Within r2SCANh, delafossite LuAgO$_{2}$ (space group R$\bar{3}$m) is found to have a static permittivity of 9.8.